{"formula": "BaLa2Co", "sg": "P-3m1", "case": "(11-20) surface, 10.1 Å film", "xc": "AM05", "E_surf [J/m^2]": 0.93}
{"formula": "Y3PSb2", "sg": "I4/mmm", "case": "(100) surface, 8.4 Å film", "xc": "r2SCAN", "E_surf [J/m^2]": 1.13}
{"formula": "Mg2TaN3", "sg": "C2/c", "case": "(110) surface, 9.9 Å film", "xc": "SevenNet-0 (machine-learned potential)", "E_surf [J/m^2]": 1.27}
{"formula": "trigonal Pd₂SnSe₃ (0001) surface", "sg": "P3̄m1, No. 164", "case": "10.0 Å film", "xc": "r2SCAN+SOC", "remark": "doubtful: it includes the strain energy of another functional's geometry", "E_surf [J/m^2]": 0.32}